polar orthorhombic (Pca21) ZrO2 with uncompensated vacancies on 3.12% of the O sites, (111) film at 0% biaxial strain, Zr32O62 cell, uniform polarization reversal with oxygen crossing the cation planes, through Pbcm
functional: r²SCAN
remark: not checked against measurements
transition-state energy for polarization switching, relative to the initial polar state: 131.5 meV per formula unit
end-point energy difference of the switching path (final minus initial) at fixed dopant arrangement: 2.0 meV per formula unit
Psp (half the switching charge along c): 65.9 μC cm⁻²